Computed values

[HISS] an O vacancy with added N near the interface of amorphous Al2O3 on amorphous InGaZn4O7, 5.2 Å into the amorphous Al2O3 from interface 1 (remark: one site in one model; a nearby site is lower; a lower state of another sort isn't counted; includes a wider rearrangement of the stack; a lower structure may be missing; not checked against measurements): passivation reaction energy referenced to N2 molecules, with the Fermi level at mid-gap of amorphous InGaZn4O7 (negative = exothermic) = 3.15 eV, passivation reaction energy with NH3 as source and 3/2 H2 as by-product, EF at mid-gap of amorphous InGaZn4O7 (negative if exothermic) = 4.38 eV